Simulation summary

HgTeCl (C2/m) by HSE06 → calculated bandgap energy 1.3 eV
TmBi$_2$O$_4$Br (P4/mmm) by r²SCAN → Pugh's ratio B/G 1.76, P-wave velocity V$_P$ 3.91 km s⁻¹, transverse acoustic velocity 2.22 km s⁻¹, mean acoustic wave velocity 2.47 km s⁻¹, Debye temperature (Θ$_D$) 286 K, κ$_{min}$ 0.70 W/mK
C$_6$H$_{14}$CuN$_2$O$_6$ (P2$_1$) by r2SCAN+rVV10 → effective mass of electrons in the layer plane 40 m0, conduction-band density-of-states effective mass 18 m0, effective density of states for electrons at T = 300 K 1.9e+21 per cm³, ΔE to next CB (same spin) 2.25 eV, hole effective mass 8.0 m0, hole mass m$_h$ along the layers 5.3 m0
HfPdGa (P$\bar{6}$2c) by r²SCAN → interband ε$_2$ at 0.5 eV 30, interband ε$_2$ at 0.75 eV 25, interband ε$_2$ at 1 eV 31, interband ε$_2$ at 1.25 eV 24, interband ε$_2$ at 1.5 eV 28, interband ε$_2$ at 2 eV 24
Sc$_4$Si$_3$ (I$\bar{4}$3d) by r²SCAN → interband ε$_2$ at 0.5 eV 25, interband ε$_2$ at 0.75 eV 34, interband ε$_2$ at 1 eV 44, interband ε$_2$ at 1.25 eV 34, interband ε$_2$ at 1.5 eV 23, interband ε$_2$ at 2 eV 17
Ba$_{13}$In$_2$ (P$\bar{1}$) by r²SCAN → d ln μ/d ln V of the magnetic moment μ 0.35, B 9.4 GPa
CoSbSe (Pmn2$_1$) by r²SCAN → mean atoms-in-molecules (AIM) charge on Co 0.13 e, mean atoms-in-molecules (AIM) charge on Sb 0.43 e, mean atoms-in-molecules (AIM) charge on Se -0.56 e
YOAt (P4/nmm) by r2SCAN+rVV10 → formation energy from the elements -2.9 eV atom⁻¹
Tm$_3$Ir$_3$Ga$_8$ (Immm) by r²SCAN → real part of the dielectric constant at a wavelength of 633 nm 7.1, absorptive part ε$_2$ of the complex permittivity for 633 nm light 19
RbAuSe$_2$ (P4/mbm) by r2SCAN+rVV10 → valence-band separation E$_{v1}$ − E$_{v2}$ 0.24 eV
CsRb$_2$PdF$_6$ (P2$_1$/c) by r²SCAN → volume 21 A^3/atom
Li3CaCoN3 (R-3) by r²SCAN → ω$_p$ 1.55 eV, rms Fermi velocity ⟨v_F²⟩^(1/2) 1.69 ×10⁵ m/s, electrical resistivity times electron MFP 38.0 ×10⁻¹⁶ Ω m², plasma frequency along the direction where it is lowest 0.52 eV, ħω_p (max) 1.86 eV, product of bulk resistivity and mean free path (ρ$_{0λ}$) along the optimal axis 26.9 ×10⁻¹⁶ Ω m²